Relaxed structures from a DFT study of interstitial Be at the P core of the 90° Shockley partial in InP (F-43m)

They can include metastable forms and reference structures, such as a clean host or a free molecule. Learned potentials proposed many of the starting structures, and made any amorphous part.

The defect in the dipole's cell (BeIn288P288, charge -2), relaxed in r2SCAN:
577
Lattice="20.4103 -20.5032 0.021 22.9027 20.5032 -0.0398 0 0 16.707" pbc="T T T"
P 21.219 -17.523 0.016
In 23.614 -16.659 0.019
P 16.276 -14.102 0.015
P 23.507 -14.101 0.011
In 18.694 -13.245 0.017
P 11.418 -10.682 0.026
P 18.67 -10.682 0.011
In 21.085 -9.826 0.01
P 21.129 -7.266 0.008
P 28.267 -7.286 0.004
In 30.667 -6.468 0.022
In 8.952 -6.374 0.021
In 16.331 -6.4 0.004
In 23.539 -6.399 0.005
P 30.683 -3.929 0.006
P 8.855 -3.817 0.023
P 16.479 -3.846 0
P 23.677 -3.84 0
In 3.974 -2.98 0.012
In 18.925 -2.988 0.008
In 26.09 -2.967 -0.005
P 19.353 -0.453 0.003
In 1.139 0.427 0.01
In 8.194 0.407 0.041
In 21.762 0.437 0.004
P 36.872 2.927 -0.018
P 22.063 2.987 -0.004
In 31.862 3.815 0.028
In 39.284 3.837 -0.017
In 17.371 3.907 0
In 24.485 3.857 -0.003
P 17.437 6.449 0.001
P 24.596 6.416 -0.004
P 31.871 6.388 0
In 34.311 7.23 0
In 19.828 7.287 -0.007
In 27.02 7.258 0.002
P 12.642 9.803 -0.012
P 19.84 9.837 -0.006
P 27.052 9.822 -0.006
In 15.048 10.61 0.001
In 22.235 10.698 -0.011
In 29.471 10.68 0.002
P 15.025 13.145 0.016
P 29.442 13.243 -0.013
P 22.187 13.254 -0.018
In 17.396 14.035 -0.026
In 24.59 14.106 -0.02
P 24.467 16.661 -0.033
In 33.065 -3.111 0.149
P 3.561 -0.441 0.075
In 14.531 0.6 0.204
P 33.37 -0.633 0.488
In 12.048 0.601 1.474
P 12.749 -3.726 1.935
In 12.669 -6.306 2.035
In 25.426 0.432 2.043
In 40.891 0.438 2.049
P 11.42 3.044 2.021
In 6.757 3.905 2.039
In 9.067 7.299 2.035
P 17.621 -17.515 2.106
In 20.029 -16.655 2.108
P 19.913 -14.098 2.102
P 27.086 -14.052 2.072
In 15.016 -13.292 2.107
In 22.317 -13.241 2.099
P 15.032 -10.704 2.099
P 22.283 -10.685 2.095
P 29.45 -10.664 2.079
In 31.857 -9.86 2.093
In 10.214 -9.778 2.118
In 17.457 -9.833 2.102
In 24.682 -9.816 2.095
P 17.513 -7.264 2.106
P 24.71 -7.265 2.094
P 31.851 -7.324 2.1
P 10.231 -7.187 2.107
In 34.26 -6.543 2.138
In 19.941 -6.406 2.1
In 27.108 -6.406 2.092
P 27.197 -3.858 2.094
P 5.23 -3.818 2.113
P 20.097 -3.845 2.106
In 36.623 -3.118 2.102
In 22.527 -2.967 2.096
In 29.598 -3.012 2.1
In 7.651 -2.916 2.148
In 15.273 -2.932 2.064
P 36.609 -0.579 2.059
P 29.676 -0.452 2.085
P 15.891 -0.444 2.119
P 22.958 -0.428 2.078
In 4.802 0.434 2.142
In 18.261 0.426 2.11
P 32.974 2.899 2.142
P 4.396 2.98 2.081
P 18.5 2.983 2.085
P 25.705 2.986 2.069
In 35.537 3.638 2.089
In 28.168 3.791 2.081
In 13.782 3.949 2.051
In 20.894 3.856 2.088
P 35.503 6.267 2.075
P 21.001 6.413 2.083
P 28.242 6.373 2.077
P 13.838 6.482 2.081
In 30.673 7.229 2.114
In 16.242 7.272 2.091
In 23.403 7.28 2.084
P 16.242 9.815 2.102
P 23.435 9.84 2.079
P 30.703 9.815 2.089
In 18.634 10.669 2.082
In 25.846 10.698 2.079
P 18.588 13.217 2.078
P 25.814 13.259 2.073
In 20.971 14.095 2.071
In 28.23 14.124 2.078
P 20.847 16.647 2.057
In 23.233 17.511 2.055
P 22.89 20.059 2.054
P 34.258 -4.031 2.184
Be 34.59 -0.553 2.241
P 7.253 -0.376 2.26
In 31.975 0.491 2.267
P 12.313 -0.423 3.858
P 33.405 -0.589 4.037
In 11.641 -2.888 4.093
P 14.917 2.974 4.122
P 7.875 3.11 4.149
In 10.264 3.95 4.119
P 10.257 6.491 4.123
P 21.233 -17.515 4.196
In 23.631 -16.653 4.194
P 16.284 -14.1 4.191
P 23.516 -14.097 4.187
In 18.7 -13.244 4.189
In 25.909 -13.23 4.178
P 11.419 -10.7 4.195
P 18.678 -10.685 4.185
P 25.87 -10.677 4.179
In 13.828 -9.782 4.176
In 21.091 -9.827 4.184
In 28.266 -9.824 4.17
P 21.138 -7.27 4.183
P 28.275 -7.282 4.174
P 13.856 -7.195 4.156
In 30.675 -6.457 4.18
In 16.304 -6.372 4.188
In 23.545 -6.394 4.184
In 9.03 -6.246 4.197
P 30.689 -3.926 4.188
P 37.752 -3.93 4.222
P 16.421 -3.808 4.194
P 23.686 -3.842 4.185
P 9.067 -3.638 4.205
In 33.058 -3.079 4.218
In 3.946 -2.99 4.191
In 18.887 -2.969 4.181
In 26.098 -2.968 4.204
P 3.563 -0.445 4.185
P 19.336 -0.436 4.236
P 26.446 -0.428 4.208
P 39.856 -0.43 4.199
In 1.159 0.437 4.169
In 14.707 0.4 4.196
In 21.766 0.435 4.174
In 37.441 0.42 4.194
P 29.343 2.949 4.204
P 36.882 2.94 4.178
P 22.08 2.986 4.166
In 17.306 3.833 4.163
In 39.294 3.843 4.155
In 24.504 3.851 4.162
P 31.874 6.339 4.218
P 17.405 6.392 4.175
P 24.612 6.417 4.162
In 34.307 7.208 4.161
In 12.653 7.305 4.168
In 19.801 7.253 4.17
In 27.035 7.273 4.157
P 12.643 9.842 4.169
P 19.826 9.808 4.168
P 27.078 9.846 4.16
In 15.049 10.643 4.196
In 22.221 10.68 4.166
In 29.501 10.724 4.169
P 15.027 13.177 4.225
P 22.176 13.237 4.16
P 29.51 13.308 4.159
In 17.409 14.036 4.187
In 24.578 14.094 4.159
P 24.448 16.649 4.151
In 19.682 17.519 4.167
In 31.838 3.748 4.272
In 28.888 0.397 4.364
In 8.37 0.594 4.388
In 10.851 0.594 5.659
P 36.283 -0.487 6.23
P 11.431 3.044 6.181
In 20.884 3.838 6.249
In 13.82 3.866 6.224
P 13.834 6.421 6.236
In 9.07 7.298 6.222
In 23.402 7.265 6.248
In 25.844 10.679 6.248
P 25.806 13.24 6.243
In 28.219 14.102 6.241
P 17.623 -17.509 6.295
In 20.032 -16.649 6.288
P 19.915 -14.091 6.281
P 27.088 -14.054 6.279
In 15.055 -13.244 6.277
In 22.322 -13.237 6.276
P 15.044 -10.672 6.262
P 22.289 -10.678 6.273
P 29.456 -10.659 6.259
In 10.214 -9.783 6.28
In 17.469 -9.824 6.271
In 24.689 -9.803 6.263
In 31.856 -9.834 6.274
P 17.519 -7.264 6.262
P 24.731 -7.25 6.268
P 31.847 -7.297 6.275
P 10.229 -7.192 6.28
In 34.233 -6.453 6.317
In 19.942 -6.409 6.267
In 27.137 -6.39 6.267
In 12.667 -6.31 6.267
P 20.083 -3.855 6.261
P 5.21 -3.848 6.269
P 27.267 -3.843 6.276
P 12.736 -3.725 6.273
In 22.506 -2.981 6.265
In 36.528 -3.032 6.266
In 7.619 -2.924 6.27
In 15.239 -2.916 6.304
In 29.651 -2.894 6.276
P 30.334 -0.46 6.259
P 7.007 -0.434 6.32
P 22.883 -0.44 6.273
In 4.642 0.429 6.308
In 18.101 0.431 6.31
In 25.281 0.456 6.271
In 40.976 0.453 6.279
P 33.19 2.881 6.346
P 4.387 2.988 6.268
P 18.476 2.976 6.255
P 25.676 3.002 6.262
In 35.627 3.791 6.277
In 6.759 3.898 6.264
In 28.127 3.863 6.265
P 20.997 6.4 6.255
P 28.222 6.424 6.261
P 35.544 6.367 6.257
In 30.663 7.247 6.287
In 16.228 7.256 6.263
P 16.241 9.802 6.278
P 23.432 9.826 6.251
P 30.699 9.827 6.262
In 18.638 10.646 6.263
P 18.606 13.191 6.268
In 20.983 14.088 6.257
P 20.87 16.641 6.257
In 23.252 17.517 6.253
P 22.973 20.074 6.263
P 34.175 -3.912 6.359
P 15.642 -0.379 6.42
In 33.833 0.371 6.394
P 10.582 -0.438 8.03
In 28.939 0.39 8.17
In 28.28 -9.802 8.345
P 13.885 -7.243 8.333
P 37.704 -3.928 8.349
In 26.082 -2.958 8.332
In 11.271 -2.908 8.264
P 26.473 -0.422 8.327
P 39.794 -0.449 8.345
In 21.725 0.443 8.344
In 37.392 0.399 8.28
P 7.935 2.986 8.329
P 22.057 2.99 8.347
P 29.328 2.95 8.335
P 14.997 3.108 8.336
In 10.293 3.904 8.28
In 17.372 3.904 8.348
In 24.479 3.863 8.345
In 39.293 3.853 8.345
P 17.439 6.446 8.349
P 24.592 6.421 8.347
P 10.255 6.451 8.301
In 34.289 7.221 8.341
In 12.656 7.266 8.32
In 19.832 7.281 8.346
P 12.645 9.807 8.324
P 27.05 9.83 8.345
In 22.24 10.69 8.343
P 22.195 13.244 8.345
P 29.443 13.242 8.337
In 17.394 14.034 8.342
In 24.597 14.1 8.338
P 24.481 16.654 8.337
In 19.649 17.497 8.337
P 21.235 -17.516 8.379
In 23.626 -16.649 8.376
P 16.279 -14.09 8.372
P 23.518 -14.09 8.365
In 18.698 -13.238 8.369
In 25.9 -13.189 8.352
P 11.408 -10.69 8.375
P 18.673 -10.677 8.364
P 25.876 -10.643 8.353
In 13.831 -9.816 8.356
In 21.088 -9.822 8.36
P 21.131 -7.264 8.36
P 28.305 -7.254 8.354
In 8.953 -6.374 8.371
In 16.323 -6.404 8.355
In 23.542 -6.397 8.353
In 30.706 -6.41 8.362
P 16.468 -3.85 8.351
P 30.778 -3.863 8.356
P 8.856 -3.818 8.373
P 23.673 -3.842 8.354
In 3.985 -2.981 8.374
In 18.911 -2.992 8.356
P 19.327 -0.457 8.352
In 1.188 0.438 8.415
In 8.197 0.409 8.391
P 36.886 2.936 8.364
In 31.824 3.702 8.401
P 31.872 6.309 8.361
In 27.014 7.268 8.353
P 19.845 9.829 8.354
In 15.038 10.652 8.358
In 29.473 10.678 8.351
P 15 13.199 8.387
In 33.176 -3.055 8.55
P 3.596 -0.439 8.45
In 14.532 0.597 8.551
P 33.906 -0.585 9.087
In 12.049 0.6 9.824
P 35.924 -0.622 10.113
P 12.746 -3.726 10.288
P 29.924 -0.476 10.34
P 27.086 -14.054 10.425
P 22.285 -10.681 10.446
P 29.448 -10.675 10.429
In 31.86 -9.892 10.433
In 24.684 -9.814 10.445
P 31.842 -7.362 10.431
P 24.716 -7.263 10.441
In 19.934 -6.409 10.449
In 27.118 -6.409 10.435
In 12.667 -6.306 10.388
P 27.209 -3.857 10.423
In 36.498 -3.123 10.434
In 22.502 -2.971 10.438
In 29.61 -3.021 10.426
In 15.268 -2.933 10.418
P 22.868 -0.426 10.442
In 40.887 0.444 10.441
In 25.294 0.456 10.398
P 4.402 2.979 10.437
P 11.421 3.044 10.371
P 18.497 2.98 10.436
P 25.677 3 10.432
In 35.519 3.7 10.424
In 28.14 3.828 10.428
In 6.762 3.904 10.392
In 13.784 3.947 10.401
In 20.89 3.853 10.441
P 35.496 6.306 10.423
P 21.001 6.41 10.438
P 28.228 6.399 10.437
P 13.838 6.481 10.429
In 30.672 7.218 10.45
In 9.068 7.29 10.385
In 16.243 7.272 10.436
In 23.401 7.279 10.437
P 16.241 9.816 10.442
P 23.438 9.838 10.435
P 30.703 9.807 10.435
In 18.634 10.666 10.44
In 25.848 10.697 10.434
P 18.588 13.216 10.44
P 25.822 13.257 10.43
In 20.974 14.086 10.43
In 28.237 14.123 10.431
P 20.851 16.64 10.424
In 23.237 17.509 10.417
P 22.883 20.058 10.428
P 17.636 -17.509 10.461
In 20.041 -16.645 10.464
P 19.914 -14.091 10.455
In 15.016 -13.278 10.458
In 22.32 -13.237 10.452
P 15.028 -10.695 10.452
In 10.21 -9.777 10.466
In 17.455 -9.831 10.454
P 17.507 -7.263 10.458
P 10.229 -7.187 10.458
In 34.224 -6.533 10.531
P 5.242 -3.82 10.47
P 20.077 -3.849 10.456
In 7.661 -2.918 10.503
P 15.884 -0.446 10.474
In 4.83 0.437 10.509
In 18.251 0.425 10.465
P 33.007 2.858 10.543
P 7.275 -0.376 10.618
P 34.154 -4.004 10.669
In 32.278 0.373 10.825
P 12.313 -0.421 12.213
In 11.644 -2.887 12.449
P 39.581 -0.437 12.434
In 28.797 0.417 12.41
In 37.08 0.409 12.373
P 21.238 -17.518 12.549
In 23.635 -16.657 12.548
P 16.271 -14.11 12.539
P 23.508 -14.103 12.54
In 18.69 -13.252 12.54
In 25.902 -13.247 12.531
P 11.415 -10.687 12.548
P 18.671 -10.691 12.536
P 25.851 -10.697 12.531
In 28.248 -9.867 12.523
In 13.827 -9.777 12.531
In 21.085 -9.833 12.534
P 21.131 -7.275 12.532
P 28.24 -7.33 12.525
P 13.854 -7.191 12.51
In 30.655 -6.593 12.526
In 16.303 -6.371 12.542
In 23.537 -6.402 12.526
P 30.618 -4.077 12.495
P 37.689 -3.888 12.544
P 23.666 -3.848 12.523
In 3.955 -2.992 12.545
In 18.881 -2.971 12.539
In 26.072 -2.982 12.509
P 3.573 -0.447 12.538
P 26.4 -0.434 12.505
In 1.173 0.436 12.523
P 29.331 2.946 12.534
P 14.915 2.975 12.477
P 22.066 2.989 12.528
P 36.846 2.961 12.492
P 7.877 3.107 12.503
In 17.306 3.829 12.516
In 39.283 3.83 12.492
In 10.267 3.943 12.473
In 24.485 3.866 12.518
P 17.405 6.387 12.521
P 24.606 6.428 12.522
P 10.257 6.484 12.475
In 19.801 7.249 12.524
In 34.299 7.225 12.515
In 12.654 7.294 12.52
In 27.027 7.286 12.518
P 12.64 9.829 12.521
P 19.829 9.804 12.522
P 27.078 9.854 12.518
In 15.051 10.618 12.542
In 22.224 10.676 12.522
In 29.502 10.728 12.514
P 22.183 13.232 12.515
P 29.513 13.31 12.511
In 17.387 14.061 12.527
In 24.583 14.091 12.513
P 24.458 16.645 12.503
In 19.632 17.525 12.493
In 9.034 -6.246 12.552
P 16.416 -3.808 12.551
P 9.072 -3.639 12.562
P 19.31 -0.436 12.601
In 14.707 0.401 12.553
In 21.728 0.441 12.551
In 31.831 3.761 12.621
P 31.867 6.347 12.565
P 15.024 13.152 12.575
In 32.914 -3.128 12.741
In 8.378 0.593 12.749
P 32.212 -0.637 13.302
In 10.855 0.593 14.02
P 30.183 -0.646 14.28
P 36.122 -0.489 14.523
In 40.856 0.434 14.511
P 11.432 3.044 14.538
P 17.604 -17.517 14.623
In 20.019 -16.662 14.632
P 19.9 -14.103 14.632
P 27.081 -14.065 14.633
In 22.308 -13.25 14.629
In 15.066 -13.232 14.629
P 15.049 -10.663 14.615
P 22.272 -10.692 14.626
P 29.445 -10.68 14.615
In 31.852 -9.874 14.636
In 10.217 -9.778 14.638
In 17.474 -9.82 14.624
In 24.671 -9.826 14.616
P 17.522 -7.26 14.616
P 24.697 -7.275 14.618
P 31.831 -7.341 14.644
P 10.232 -7.189 14.638
In 19.946 -6.408 14.62
In 27.102 -6.444 14.616
In 12.669 -6.307 14.624
P 20.089 -3.853 14.615
P 27.169 -3.893 14.607
P 5.213 -3.85 14.624
P 12.738 -3.722 14.63
In 29.573 -3.136 14.573
In 22.513 -2.98 14.616
In 36.475 -3.038 14.622
In 7.621 -2.926 14.626
P 22.899 -0.439 14.621
In 25.296 0.462 14.601
P 4.386 2.983 14.623
P 18.472 2.978 14.614
P 25.67 3.005 14.609
In 20.879 3.84 14.613
In 35.63 3.831 14.617
In 6.758 3.89 14.619
In 13.82 3.866 14.581
In 28.116 3.855 14.593
P 13.832 6.421 14.594
P 20.994 6.401 14.613
P 28.223 6.419 14.611
P 35.553 6.398 14.605
In 16.231 7.241 14.612
In 9.065 7.281 14.577
In 23.399 7.268 14.611
In 30.654 7.273 14.626
P 16.247 9.784 14.622
P 23.432 9.828 14.61
P 30.696 9.846 14.612
In 18.635 10.654 14.607
In 25.845 10.681 14.608
P 18.599 13.203 14.598
P 25.807 13.24 14.6
In 20.976 14.097 14.596
In 28.222 14.1 14.595
P 20.853 16.653 14.573
In 23.237 17.523 14.582
P 22.888 20.074 14.555
In 34.227 -6.53 14.673
P 34.161 -3.997 14.743
In 15.241 -2.915 14.664
P 7.009 -0.436 14.675
In 4.645 0.426 14.662
In 18.098 0.433 14.682
P 33.203 2.958 14.698
P 15.639 -0.376 14.781
In 33.766 0.458 14.986
P 10.58 -0.439 16.39
In 29.051 0.435 16.516
In 11.271 -2.908 16.621
P 26.57 -0.433 16.599
P 39.794 -0.439 16.627
In 37.369 0.391 16.573
P 29.382 2.977 16.648
In 10.292 3.902 16.637
In 25.889 -13.204 16.706
P 25.859 -10.66 16.707
In 13.84 -9.81 16.713
In 28.262 -9.829 16.701
P 13.892 -7.237 16.688
P 37.719 -3.925 16.668
P 7.934 2.983 16.685
P 14.997 3.111 16.694
P 10.252 6.448 16.66
In 12.651 7.263 16.682
In 19.655 17.511 16.664
